First-principles data

Crystal, System, Theory, Remark, Indium-115 quadrupolar coupling C_Q [MHz]
a-InGaZnO₄, "In atom (bonded to 5 O; to 4 O without the defect; 2.72 Å from the defect) at interstitial H (charge +1; as a hydroxyl; nearest metals Ga at 2.5 Å, Zn at 2.6 Å, Zn at 2.7 Å, In at 2.7 Å and Zn at 3.1 Å)", HSE06 on r²SCAN geometries, "such values missed their lab check, which had only other elements; a learned potential made the glass", -400